DFT results

Formula	Case	Functional	Remark	Mean energy of the Ti d level in the conduction band (above the valence band edge) [eV]	Bottom of the Ti d level in the conduction band (above the valence band edge) [eV]	Top of the Ti d level in the conduction band (above the valence band edge) [eV]	Filling of the Ti d level in the conduction band [%]	Share on Ti of the Ti d level in the conduction band [%]
Ti-doped In₂O₃ (Ia-3, 4.8×10²⁰ cm⁻³, 1.56% of In sites substituted)	ordered neutral dopants, site CN = 6 (O neighbors), undoped-host lattice (r2SCAN), site sym. 2, w/o SOC	r2SCAN	not checked against measurements; another form is close in energy, and other methods may prefer it	3.58	3.34	4.02	0.0	68